At the r2SCAN+rVV10 level, C$_{5}$H$_{6}$N$_{2}$O$_{5}$ [P-1, #2] shows a reciprocal of the direction-averaged inverse hole effective mass of 2.147 m0.
At the TASK level, Sb4N6Se [Pnnm] shows a reciprocal of the direction-averaged inverse hole effective mass of 2.144 m0.
According to SCAN+rVV10, ScGa$_{3}$C$_{3}$ [P6$_{3}$/mmc, #194] has a reciprocal of the direction-averaged inverse hole effective mass of 0.360 m0.
At the LDA level, C5H13Cl3N2Mg [P21] shows a reciprocal of the direction-averaged inverse hole effective mass of 5.108 m0.
According to OFR2, CsHgScF6 [P312] (remark: doubtful) has a reciprocal of the direction-averaged inverse hole effective mass of 6.383 m0.
At the LDA+U level, K$_{2}$MnF$_{5}$ [P4/mmm, #123] (remark: not the ground state; doubtful) shows a reciprocal of the direction-averaged inverse hole effective mass of 1.445 m0.
According to rVV10, C$_{16}$H$_{4}$Cl$_{4}$N$_{4}$ [P-1, #2] (remark: doubtful) has a reciprocal of the direction-averaged inverse hole effective mass of 1.192 m0.
According to PBEsol, Zn$_{2}$AlBiO$_{6}$ [R3, #146] (remark: doubtful) has a reciprocal of the direction-averaged inverse hole effective mass of 2.249 m0.